First-principles data

Task: estimate the r2SCAN+rVV10 with HSE06 band edges result for an AlF₃(10-14) [R-3c]/CaCrO₄(101) [I4₁/amd] junction.
Answer: hole barrier from AlF₃ into CaCrO₄ -1.76 eV and electron barrier from CaCrO₄ into AlF₃ 5.42 eV

Q: What does r2SCAN+rVV10 with HSE06 band edges give for P63mc AlN(10-10) on I-4 InPS4(100)?
A: The hole barrier from AlN into InPS₄ is -0.689 eV and the electron barrier from InPS₄ into AlN is 1.49 eV.

Task: estimate the HSE06 with spin–orbit coupling result for the Ge₀.₅₆₂₅Si₀.₄₃₇₅/Ge₀.₂₈₁₂₅Si₀.₇₁₈₇₅ heterojunction, pseudomorphic on Si₀.₇₅Ge₀.₂₅(001).
Answer: electron barrier from Ge0.5625Si0.4375 into Ge0.28125Si0.71875 -0.127 eV, hole barrier from Ge0.5625Si0.4375 into Ge0.28125Si0.71875 0.289 eV, calculated band gap of Ge0.5625Si0.4375 0.854 eV and calculated band gap of Ge0.28125Si0.71875 1.02 eV

Task: estimate the r2SCAN+rVV10 with HSE06 band edges result for R-3c Ga2O3(01-12) on R-3 MgTiO3(01-12), fit 2.
Answer: hole barrier from Ga₂O₃ into MgTiO₃ 0.210 eV and electron barrier from MgTiO₃ into Ga₂O₃ -0.422 eV

Task: estimate the r2SCAN+rVV10 result for Au(111) [Fm-3m]/PbO(100) [Pbcm] (remark: this method failed a lab check: work of separation).
Answer: work of separation per unit area 0.748 J/m²

Task: estimate the r2SCAN+rVV10 with HSE06 band edges result for a CaF₂(110) [Fm-3m]/AlAs(110) [F-43m] junction.
Answer: hole barrier from CaF₂ into AlAs -5.66 eV and electron barrier from AlAs into CaF₂ 1.85 eV

Q: What does r2SCAN+rVV10 give for ZrN(100) [Fm-3m]/V₃B₄(001) [Immm], coincidence cell 3?
A: The work of separation per unit area is 2.60 J/m², the shortest nearest-neighbor distance across the interface is 2.16 Å and the work function of ZrN minus that of V₃B₄ is -2.00 eV.

Task: estimate the r2SCAN+rVV10 with HSE06 band edges result for Fddd SrN6(001) on F-43m SiGe(110).
Answer: hole barrier from SrN₆ into SiGe -2.72 eV and electron barrier from SiGe into SrN₆ 1.19 eV